At the r2SCAN+rVV10 level, MeCpPtMe3 adsorbed on clean Ti(0001) (intact molecule, surface coverage 0.84 nm^-2) (remark: partly dissociated, with a bond stretched by over 18%; the slab's magnetism is unchecked; the slab's magnetism is probably much exaggerated; at best metastable, as a reacted form is lower in r2SCAN+rVV10) shows a shortest Pt(adsorbate)-Ti(surface) bond length of 2.63 Å, a shortest C(adsorbate)-Ti(surface) bond length of 2.26 Å, a shortest H(adsorbate)-Ti(surface) bond length of 1.93 Å, a largest change in Pt–C bond distance upon adsorption of 1.281 Å, a largest change in C–H bond distance upon adsorption of 0.121 Å and a largest C-C bond length change upon adsorption of 0.087 Å.